LAK on r²SCAN geometries gives a Ga atom (bonded to 5 O at 1.85 to 2.28 Å) in amorphous indium gallium oxide with an atomic In:Ga ratio of 3:1 (defect-free, melt-quenched sample 6) (remark: such values missed their lab check; a learned potential made the glass; the sign means little, as η is near 1) a ⁷¹Ga quadrupole coupling C_Q (eQV_zz/h) of 17.8 MHz. HSE06 on r²SCAN geometries predicts that a Ga atom (bonded to 4 O; to 5 O without the defect; 3.53 Å from the defect) at an O vacancy holding two H (charge 0; as two H on metals; the missing O was bonded to 2 Ga and 1 Zn; nearest metals Ga at 1.8 Å, Ga at 2.4 Å, Zn at 2.6 Å, Ga at 3.0 Å and Ga at 3.6 Å) in amorphous mixed oxide of indium, gallium and zinc in the atomic proportions 1:4:1 (remark: such values missed their lab check; a learned potential made the glass; includes a lasting rearrangement of the glass) has a ⁷¹Ga quadrupole coupling C_Q (eQV_zz/h) of -27.4 MHz. HSE06 on r²SCAN geometries predicts that a Ga atom (bonded to 4 O; 3.94 Å from the defect) at interstitial H (charge +1; as a hydroxyl; nearest metals Ga at 2.3 Å, Ga at 2.4 Å, Ga at 2.6 Å, Ga at 3.3 Å and Ga at 3.3 Å) in amorphous gallium zinc oxide with an atomic Ga:Zn ratio of 2:1 (remark: such values missed their lab check; a learned potential made the glass) has a ⁷¹Ga quadrupole coupling C_Q (eQV_zz/h) of -13.3 MHz. r²SCAN with semicore states gives a Ga atom (bonded to 6 O at 1.89 to 2.12 Å) in amorphous gallium zinc oxide with an atomic Ga:Zn ratio of 5:1 (defect-free, melt-quenched sample 8) (remark: such values missed their lab check; a learned potential made the glass; the sign means little, as η is near 1) a ⁷¹Ga quadrupole coupling C_Q (eQV_zz/h) of -17.0 MHz. LAK on r²SCAN geometries predicts that a Ga atom (bonded to 4 O; 3.46 Å from the defect) at an O vacancy holding two H (charge +2; as one H on metal and a hydroxyl; the missing O was bonded to 1 In and 2 Ga; nearest metals Ga at 1.8 Å, Ga at 1.9 Å, In at 2.5 Å, Ga at 3.2 Å and Ga at 3.6 Å) in amorphous indium gallium oxide with an atomic In:Ga ratio of 1:5 (remark: such values missed their lab check; a learned potential made the glass) has a ⁷¹Ga quadrupole coupling C_Q (eQV_zz/h) of -14.1 MHz. HSE06 on r²SCAN geometries predicts that a Ga atom (bonded to 4 O; 3.75 Å from the defect) (the lower in coupling of 2 such) at an O vacancy holding one H (charge -1; as H on metal; the missing O was bonded to 2 In and 1 Ga; nearest metals In at 2.0 Å, In at 2.1 Å, Ga at 2.1 Å, Zn at 2.7 Å and Zn at 3.2 Å) in amorphous mixed oxide of indium, gallium and zinc in the atomic proportions 2:1:1 (remark: such values missed their lab check; a learned potential made the glass; it may ionize in a larger cell; metals trap two of the electrons, and in HSE06 such forms are almost never as stable as charge +1) has a ⁷¹Ga quadrupole coupling C_Q (eQV_zz/h) of -5.2 MHz. HSE06 on r²SCAN geometries predicts that a Ga atom (bonded to 4 O; 2.92 Å from the defect) at an O vacancy with one H 2.4 Å away (charge -1; as H on metal; the missing O was bonded to 1 Ga and 2 Zn; the metals nearest to the vacant site are Ga at 1.4 Å, Zn at 1.6 Å, Zn at 1.7 Å, Ga at 3.3 Å and Ga at 3.4 Å) in amorphous Ga-Zn oxide (Ga:Zn = 1:1) (remark: such values missed their lab check; a learned potential made the glass; metals trap two of the electrons) has a ⁷¹Ga quadrupole coupling C_Q (eQV_zz/h) of -15.8 MHz. LAK on r²SCAN geometries gives a Ga atom (bonded to 4 O at 1.82 to 1.88 Å) (the higher in coupling of 2 such) in non-crystalline Ga₂O₃ (defect-free, melt-quenched sample 6) (remark: such values missed their lab check; a learned potential made the glass) a ⁷¹Ga quadrupole coupling C_Q (eQV_zz/h) of 13.4 MHz.